First-principles data

Formula, Symmetry, Case, Method, ΔEf [eV]
WPd12In3, "P4/mmm, tetragonal", "neutral Pd vacancy (V_{Pd}) (site 3 of 5), supercell size: 32 atoms, reference: pure elements", GGA-PBEsol, 1.43